Cu (Fm-3m), atomic phosphorus adsorbed on the (111) surface, unreconstructed vicinal (332), close-packed B-type steps (triangular microfacet), terrace width 11.7 Å, one P per 7.6 Å of step length, P at a step site bound to 1 step-edge, 1 terrace and 2 step-foot Cu
functional: DFT-PBEsol
height relative to the unrelaxed step edge: -0.32 angstrom
in-plane offset Δx from the unrelaxed step edge in the step-down direction: 1.87 angstrom
minimum P-Cu distance: 2.15 angstrom